Computed values

compound; symmetry; theory; N(E) within ~0.4 eV of E_F [states/eV per atom]
YAuAl; #62; MS0; 0.494